DFT results

formula & symmetry & method & atomic volume [Å³ per atom] \\
\hline
hexagonal ScW$_2$C$_3$ & P6$_3$/mmc & GGA-PBEsol & 10.9 \\
Rh2Si & Pnma & r²SCAN & 13.2 \\
monoclinic Rb$_3$Ca$_2$VMo$_2$O$_{12}$ & C2 & r²SCAN & 17.2 \\
tetragonal Ag$_2$CuSbTe$_4$ & I-42m & r²SCAN+rVV10 & 30.7 \\